TASK run on cadmium tungsten molybdenum oxide Cd2WMoO8 (P2), uniaxially strained by +2.4% along [001] (remark: doubtful: the k-points may have missed a band edge, or a crossing of bands) finished: electron effective mass m* = 2.05 m_0
DFT (PBEsol) run on CrWN2 (P-3m1), +2% uniaxial strain along [0001], other dimensions held (remark: doubtful) finished: DOS near E_F (about ±0.2 eV) = 0.669 states/eV per atom, mean Fermi speed = 4.577 10⁵ m/s, strain energy per atom = 9.190 meV per atom, applied uniaxial stress (σ > 0 for tension) = 16.02 GPa
DFT (PBEsol) run on Hf4C3N (Pm-3m) finished: DOS near E_F (about ±0.2 eV) = 0.180 states/eV per atom
DFT (PBEsol) run on cubic PbCsBr3, strained +5.4% in shear between [110] and [001] finished: calculated direct gap E_g,dir = 1.339 eV
PBE+D3 run on InGaO3 (Cm), -1.5% uniaxial strain along [010] finished: strain energy per atom = 1.847 meV per atom, applied uniaxial stress (σ > 0 for tension) = -3.181 GPa
PET-OMAD-S (machine-learned potential) run on Al8PAs7 (Pm) finished: mean atomic volume = 22.6 Å3/atom
PBEsol+U run on titanium oxide TiO2 (P3221), uniaxially strained by +1.6% along [1-100] finished: electron effective mass m* = 1.40 m_0 [observed: unstrained TiO2 (anatase, I41/amd): electron mass 1 m_e (single crystal)]
DFT (PBEsol) run on BaSr2Ti3O9 (P4/mmm) finished: ΔH_f = -3.28 eV/atom
MACE-MPA-0 (machine-learned potential) run on intermetallic Au7Cu (C2/m), +1% isotropic strain within the (100) plane finished: strain energy per atom = 1.368 meV per atom, avg. in-plane stress (+ = tension) = 1.219 GPa
DFT (PBE) run on palladium nickel silicide Pd2NiSi6 (P-3m1), at the lattice parameters of Co2NiSi6 finished: DOS near E_F (about ±0.2 eV) = 0.285 states/eV per atom
DFT (PBEsol) run on Sr2ZrNbO6 (P4/m) finished: mean atomic volume = 13.3 Å3/atom
GFN1-xTB (tight binding) run on InGaAlP3 (P3m1), +1% biaxial strain in the (0001) plane finished: strain energy per atom = 1.964 meV per atom, avg. in-plane stress (+ = tension) = 1.350 GPa
DFT (PBE) run on lead indium niobium oxide Pb2InNbO6 (P4/mmm) (remark: doubtful) finished: hole effective mass m_h* harmonically averaged over directions = 0.721 m_0
RPBE run on tantalum niobium nitride TaNbN2 (P-6) finished: mean atomic volume = 11.9 Å3/atom
LAK run on Sb (Pm-3m), at 3 GPa finished: mean Fermi speed = 16.45 10⁵ m/s
PBE+U run on europium hafnium titanium oxide Eu4Hf3TiO12 (P4/mmm) finished: mean atomic volume = 13.7 Å3/atom